[PBE+D3(BJ)] BiSb3S2Te4 (space group R3m), under biaxial strain of +1.2% in the (001) plane: strain normal to the (001) plane = -1.375 %
[PBEsol] BiSi3 (space group Im-3m) (remark: doubtful): mean Fermi velocity = 8.960 10⁵ m/s
[WC] Mn2CrS3 (space group C2/m) (remark: doubtful: it includes the strain energy of another functional's geometry): formation energy = -0.62 eV per atom
[r²SCAN+rVV10] TiBaO3 (space group Pm-3m), lattice fixed to that of PbTiO3: theoretical smallest direct gap = 2.316 eV; vs measured: unstrained TiBaO3 (Pm-3m): band gap = 3.41 eV (thermal gap from high-temperature equilibrium conductivity (above 600 C), conductivity minimum vs PO2)